hybrid DFT (HSE06) run on Hf3Se5Te, 2D slab finished: ionization potential = 5.58 eV
optB88-vdW run on Y2O3 (001) (P-42_1c), 5.9 Å thick film finished: ionization potential = 4.14 eV
rev-vdW-DF2 run on Ba2LaSbO6 (C2/m), (010) surface, 12.1 Å film finished: ionization potential = 5.11 eV
DFT (PBEsol) run on Al5P2As3 (100) (I-4m2), 7.9 Å thick film finished: ionization potential = 5.49 eV
DFT (PBE) run on CdInAlO4 (R3m), (11-20) surface, 5.0 Å film finished: ionization potential = 5.59 eV
DFT (LDA) run on BP (Fmm2), sheet, 1 layer finished: ionization potential = 5.26 eV
HSE06@PBE run on Zn2SSe (11-20) (P3m1), 3.9 Å thick film finished: ionization potential = 6.91 eV
DFT (r2SCAN) run on Pb4SnTe5 (11-20) (R-3m), 9.1 Å thick film finished: ionization potential = 4.80 eV
HSEsol run on RbCuTe (100) (P4/nmm), 7.1 Å thick film finished: ionization potential = 3.66 eV
DFT (PBE) run on Al2AsSb (100) (P-4m2), 19.1 Å thick film finished: ionization potential = 4.87 eV
HSE06@PBE run on Ga5AsSb4 (I-4), (100) surface, 19.0 Å film finished: ionization potential = 5.02 eV
rSCAN run on Mg4S3Te (11-20) (P3m1), 4.2 Å thick film finished: ionization potential = 6.08 eV
rSCAN run on rock-salt LiF (110), 12.9 Å thick film finished: ionization potential = 7.59 eV [experimental value: LiF (Fm-3m): ionisation energy 12 eV (photoemission threshold, Eg + Ea)]
DFT (PBEsol) run on Mg4ZnO5 (C2/m), (100) surface, 12.9 Å film finished: ionization potential = 4.31 eV
DFT (PBE) run on thortveitite-type Mg2As2O7 (110), 10.3 Å thick film (remark: doubtful: the cells may differ in a second way, such as a distortion that only some of them made, so their differences needn't come from the stated change) finished: ionization potential = 7.64 eV
DFT (PBE) run on AlN, (10-10) film, about 14 Å thick, with In for the outermost Al finished: ionization potential = 4.66 eV
HSE06@PBE run on HgTeWO6 (100) (P-42_1m), 5.3 Å thick film finished: ionization potential = 8.26 eV
vdW-DF2 run on gray As (11-20) (R-3m), 5.7 Å thick film (remark: doubtful: the k-points may have missed a band edge, or a crossing of bands) finished: ionization potential = 4.90 eV
PBE+D3 run on SiS2 (P2_1/c), 2D slab, 2L finished: ionization potential = 6.48 eV
DFT (PBEsol) run on Mg2Zn3S5 (R3m), (11-20) surface, 5.8 Å film finished: ionization potential = 6.10 eV
DFT (PBE) run on BiTaTe4 (100) (Pmn2_1), 7.7 Å thick film finished: ionization potential = 4.78 eV
DFT (PBE) run on zinc-blende SiGe (F-43m), (110) surface, 7.9 Å film, hydrogen-capped finished: ionization potential = 4.66 eV
WC run on MgZn4Te5 (11-20) (R3m), 8.7 Å thick film finished: ionization potential = 5.38 eV
DFT (LDA) run on PbBr2 (P6_3mc), 2D slab, 2L finished: ionization potential = 6.92 eV
HSE06+D3(BJ) run on CdI2-type MgI2 (P-3m1), sheet, 2 layers finished: ionization potential = 7.01 eV
PBE+D3(BJ) run on δ-GaSe, 2D slab, 3L finished: ionization potential = 5.32 eV [experimental value: GaSe (phase not stated): ionisation energy 5.4 eV]
optB88-vdW run on Hf2N2O (100) (C2/m), 4.4 Å thick film finished: ionization potential = 4.84 eV
DFT (PBEsol) run on cubic diamond (C), (110) slab, H-capped slab of thickness 18.9 Å finished: ionization potential = 2.95 eV
DFT (PBE) run on SiO2 (010) (Cc), 4.4 Å thick film finished: ionization potential = 8.26 eV [experimental value: SiO2 (amorphous): ionisation energy 9.4 eV]
MS2 run on ScAlO3 perovskite (001) (Pnma), 5.0 Å thick film finished: ionization potential = 6.11 eV
rev-vdW-DF2 run on 1T-PtSe2 (P-3m1), 2D slab, 1 monolayer finished: ionization potential = 5.78 eV
DFT (PBEsol) run on cinnabar-type HgSe (10-10), 9.8 Å thick film finished: ionization potential = 5.62 eV [experimental value: HgSe (F-43m): ionisation energy 5.8 eV (photoelectric threshold)]